Q: What does r2SCAN give for a two-dimensional crystal of CdSn₅O₆?
A: The computed smallest direct gap is 1.766 eV.

Q: What does DD-r²SCANH give for CaLa₂O₄ in Cmcm?
A: The computed smallest direct gap is 5.037 eV.

Q: What does MN12-SX give for MgGeF₆ (magnesium hexafluorogermanate) in P3̄1c (in the MgTiF₆ lattice)?
A: The computed smallest direct gap is 8.290 eV and the median optical transition energy E_med is 17.69 eV.

Task: estimate the HSE06+D3 result for CBrN in I4mm (under an applied pressure of 2 GPa).
Answer: computed smallest direct gap 5.867 eV and median optical transition energy E_med 10.23 eV

Q: What does HSE06 give for Pb₄Sb₆S₁₃ in P1?
A: The computed smallest direct gap is 1.619 eV.

Q: What does M06-HF give for ordered Cd₀.₂Hg₀.₄Zn₀.₄Te in R3m?
A: The computed smallest direct gap is 5.688 eV.

Q: What does HSE06 give for KInO₂ in R3̄m (in the KPrO₂ lattice)?
A: The computed smallest direct gap is 2.788 eV.

Task: estimate the WC result for ordered Sr₀.₅Ca₀.₅Ti₂O₅ in P1 (biaxial ε∥ = -1%, (100) plane).
Answer: computed smallest direct gap 3.069 eV